| formula | symmetry | theory | ΔE$_f$ [eV/atom] |
|---|---|---|---|
| BaSn5Te6 | C2/m | r2SCAN+rVV10 | -0.55 |
| ScRu$_5$Ga$_6$ | Immm, No. 71 | DFT-r2SCAN | -0.41 |
| Rh$_3$IrGe$_4$ | Pm, No. 6 | DFT-r2SCAN | -0.51 |
| TiCoIrAl | F-43m | DFT-r2SCAN | -0.90 |
| RbHg$_2$InI$_4$ | P1, No. 1 | r2SCAN+rVV10 | -0.67 |
| Fr$_2$RbScI$_6$ | Fm$\bar{3}$m, No. 225 | r2SCAN+rVV10 | -1.60 |
| WPt$_9$Ga$_2$ | P4/mmm, No. 123 | DFT-r2SCAN | -0.40 |
| BaCu | Pnma, No. 62 | DFT-r2SCAN | 0.01 |
| Rb$_4$Ce$_3$PuSe$_8$ | R$\bar{3}$m, No. 166 | r2SCAN+rVV10 | -1.97 |
| PtZn$_2$Ga$_8$ | C2/m, No. 12 | DFT-r2SCAN | -0.08 |
| Ag$_5$(AsO$_4$)F$_2$ | Amm2, No. 38 | DFT-r2SCAN | -0.87 |
| RaSrGa4O8 | Imm2 | DFT-r2SCAN | -2.45 |
| SrCa7Mn6Ti2O22 | P1 | r2SCAN+U | -2.76 |
| Y$_2$TaNi$_9$ | P4/mmm, No. 123 | DFT-r2SCAN | -0.23 |
| Nb2Po4OCl10 | P-1 | r2SCAN+rVV10 | -1.28 |
| Fe$_2$Pd$_8$Sb | C2/m, No. 12 | DFT-r2SCAN | -0.23 |